La-doped tetragonal (P42/nmc) ZrO2 with La on 6.25% of cation sites and compensating vacancies on 1.56% of O sites, clamped to the polar phase's (001) plane at -3% biaxial strain, in its own lowest orientation, one quasi-random Zr30La2O63 cell
functional: DFT (PBEsol)
remark: not checked against measurements
orientationally averaged ε_∞: 5.51